With LDA, we obtain for BiClCuSb (space group P3m1, trigonal) a mean atomic volume of 28 A^3/atom.